{"formula": "tetragonal NiSi3P4", "sg": "I-42m", "xc": "r2SCAN", "largest principal value of the r2SCAN BTE lattice thermal conductivity tensor at 300 K [W m⁻¹ K⁻¹]": 48.62, "κL(isotopically pure)/κL(natural) − 1 (r2SCAN, 300 K) [%]": 4.1}
{"formula": "cubic Ce3Pt3Sb4", "sg": "I-43d", "xc": "r²SCAN+rVV10", "largest principal value of the r2SCAN BTE lattice thermal conductivity tensor at 300 K [W m⁻¹ K⁻¹]": 2.51}
{"formula": "rhombohedral Pb3SnTe4", "sg": "R3m", "xc": "r²SCAN+rVV10", "largest principal value of the r2SCAN BTE lattice thermal conductivity tensor at 300 K [W m⁻¹ K⁻¹]": 1.58}
{"formula": "trigonal MgSiTeO6", "sg": "P-31c", "xc": "r2SCAN", "largest principal value of the r2SCAN BTE lattice thermal conductivity tensor at 300 K [W m⁻¹ K⁻¹]": 20.04, "κL(isotopically pure)/κL(natural) − 1 (r2SCAN, 300 K) [%]": 2.69}
{"formula": "hexagonal Ba3BiN", "sg": "P63/mmc", "xc": "r2SCAN", "largest principal value of the r2SCAN BTE lattice thermal conductivity tensor at 300 K [W m⁻¹ K⁻¹]": 2.39}
{"formula": "alpha-SrSiO3", "sg": "C2/c", "xc": "r2SCAN", "largest principal value of the r2SCAN BTE lattice thermal conductivity tensor at 300 K [W m⁻¹ K⁻¹]": 3.72}
{"formula": "monoclinic CaZn2Te3", "sg": "Cc", "xc": "r²SCAN+rVV10", "largest principal value of the r2SCAN BTE lattice thermal conductivity tensor at 300 K [W m⁻¹ K⁻¹]": 0.90}
{"formula": "ErAgTe2", "sg": "P-421m", "xc": "r²SCAN+rVV10", "largest principal value of the r2SCAN BTE lattice thermal conductivity tensor at 300 K [W m⁻¹ K⁻¹]": 1.26}
{"formula": "orthorhombic Ca2HfO4", "sg": "Pbca", "case": "temperature: 300", "xc": "r2SCAN", "largest principal value of the r2SCAN BTE lattice thermal conductivity tensor at 300 K [W m⁻¹ K⁻¹]": 5.82, "isotope-pure κph at T = 300 K, averaged over directions (BTE, r2SCAN) [W m⁻¹ K⁻¹]": 5.20, "four-phonon contribution to the total scattering rate of heat-carrying phonons at 300 K (BTE, r2SCAN) [%]": 6.2, "phonon mean free path at 50% cumulative lattice thermal conductivity at 300 K (BTE, r2SCAN) [nm]": 37.7, "κL along a at 300 K (BTE, r2SCAN) [W m⁻¹ K⁻¹]": 5.82, "b-axis κl at T = 300 K obtained by solving the BTE with the r²SCAN functional [W m⁻¹ K⁻¹]": 5.08}
{"formula": "calcite-type GaBO3", "sg": "R-3c", "xc": "r2SCAN", "largest principal value of the r2SCAN BTE lattice thermal conductivity tensor at 300 K [W m⁻¹ K⁻¹]": 17.50}
{"formula": "Na2PtS2", "sg": "Cmc21", "xc": "r²SCAN+rVV10", "largest principal value of the r2SCAN BTE lattice thermal conductivity tensor at 300 K [W m⁻¹ K⁻¹]": 7.16}
{"formula": "topaz (Al2SiO4F2)", "xc": "r2SCAN", "largest principal value of the r2SCAN BTE lattice thermal conductivity tensor at 300 K [W m⁻¹ K⁻¹]": 26.52}
{"formula": "orthorhombic Ho2SeS2", "sg": "Immm", "xc": "r2SCAN", "largest principal value of the r2SCAN BTE lattice thermal conductivity tensor at 300 K [W m⁻¹ K⁻¹]": 7.81}
{"formula": "rhombohedral Zn3Al2S6", "sg": "R3", "xc": "r2SCAN", "largest principal value of the r2SCAN BTE lattice thermal conductivity tensor at 300 K [W m⁻¹ K⁻¹]": 11.49}
{"formula": "tetragonal CuAlSnSe4", "sg": "I-4", "xc": "r²SCAN+rVV10", "largest principal value of the r2SCAN BTE lattice thermal conductivity tensor at 300 K [W m⁻¹ K⁻¹]": 5.97}
{"formula": "AuInSe2", "sg": "I-42m", "xc": "r2SCAN", "largest principal value of the r2SCAN BTE lattice thermal conductivity tensor at 300 K [W m⁻¹ K⁻¹]": 3.37}
{"formula": "tetragonal HgIn4P4S", "sg": "I-4", "case": "temperature: 300", "xc": "r2SCAN", "largest principal value of the r2SCAN BTE lattice thermal conductivity tensor at 300 K [W m⁻¹ K⁻¹]": 5.91, "isotope-pure κph at T = 300 K, averaged over directions (BTE, r2SCAN) [W m⁻¹ K⁻¹]": 5.72, "four-phonon contribution to the total scattering rate of heat-carrying phonons at 300 K (BTE, r2SCAN) [%]": 19.8, "phonon mean free path at 50% cumulative lattice thermal conductivity at 300 K (BTE, r2SCAN) [nm]": 257.3, "κL along a at 300 K (BTE, r2SCAN) [W m⁻¹ K⁻¹]": 5.91, "b-axis κl at T = 300 K obtained by solving the BTE with the r²SCAN functional [W m⁻¹ K⁻¹]": 5.91}
{"formula": "Li2Ti6O13", "sg": "C2/m", "xc": "r2SCAN", "largest principal value of the r2SCAN BTE lattice thermal conductivity tensor at 300 K [W m⁻¹ K⁻¹]": 6.32}
{"formula": "Ca3(BO3)2", "sg": "R-3c", "xc": "r2SCAN", "largest principal value of the r2SCAN BTE lattice thermal conductivity tensor at 300 K [W m⁻¹ K⁻¹]": 2.12}
{"formula": "Li2ZnGeO4", "sg": "Pc", "xc": "r²SCAN+rVV10", "largest principal value of the r2SCAN BTE lattice thermal conductivity tensor at 300 K [W m⁻¹ K⁻¹]": 15.65}
{"formula": "orthorhombic Mg3ZnSe4", "sg": "Pmn21", "case": "temperature: 300", "xc": "r²SCAN+rVV10", "largest principal value of the r2SCAN BTE lattice thermal conductivity tensor at 300 K [W m⁻¹ K⁻¹]": 11.87, "isotope-pure κph at T = 300 K, averaged over directions (BTE, r2SCAN) [W m⁻¹ K⁻¹]": 12.36, "four-phonon contribution to the total scattering rate of heat-carrying phonons at 300 K (BTE, r2SCAN) [%]": 15.7, "phonon mean free path at 50% cumulative lattice thermal conductivity at 300 K (BTE, r2SCAN) [nm]": 112.1, "κL along a at 300 K (BTE, r2SCAN) [W m⁻¹ K⁻¹]": 11.64, "b-axis κl at T = 300 K obtained by solving the BTE with the r²SCAN functional [W m⁻¹ K⁻¹]": 11.66}
{"formula": "CuAu-I ordered InGaAs2", "sg": "P-4m2", "xc": "r2SCAN", "largest principal value of the r2SCAN BTE lattice thermal conductivity tensor at 300 K [W m⁻¹ K⁻¹]": 22.16}
{"formula": "monoclinic silicon monoselenide (SiSe)", "sg": "P21/c", "case": "temperature: 300", "xc": "r²SCAN+rVV10", "largest principal value of the r2SCAN BTE lattice thermal conductivity tensor at 300 K [W m⁻¹ K⁻¹]": 14.86, "isotope-pure κph at T = 300 K, averaged over directions (BTE, r2SCAN) [W m⁻¹ K⁻¹]": 9.02, "four-phonon contribution to the total scattering rate of heat-carrying phonons at 300 K (BTE, r2SCAN) [%]": 17.8, "phonon mean free path at 50% cumulative lattice thermal conductivity at 300 K (BTE, r2SCAN) [nm]": 18.7, "κL along a at 300 K (BTE, r2SCAN) [W m⁻¹ K⁻¹]": 1.60, "b-axis κl at T = 300 K obtained by solving the BTE with the r²SCAN functional [W m⁻¹ K⁻¹]": 14.86}
{"formula": "orthorhombic ZrGeTe4", "sg": "Cmc21", "xc": "r²SCAN+D4", "largest principal value of the r2SCAN BTE lattice thermal conductivity tensor at 300 K [W m⁻¹ K⁻¹]": 7.61}